Compound; Method; Shortest adsorbate-surface Ni-Ni bond length [Å]; Minimum adsorbate–surface Ni–Al distance [Å]; Maximum Ni–C bond distance in the adsorbate [Å]; Intramolecular C–C bond length of the adsorbed species [Å]
NiCp adsorbed on Al/Ni-terminated NiAl(110); rev-vdW-DF2; 2.39; 2.45; 2.12; 1.43